hexagonal GaN, complex formed by the Be interstitial and a Li atom occupying a Ga lattice site (Be_i–Li_Ga), spin state with total moment 1 μB for defect charge +1 and 0 μB for defect charge 0 | HSE06 + one-dimensional multiphonon theory (remark: it has rearranged away from the named sites; the same atoms are lower as another defect; such values missed their lab check badly, and real capture can be far faster) | σ_p(T = 150 K) for direct multiphonon capture of a hole at a defect of charge 0: 1e-14 cm²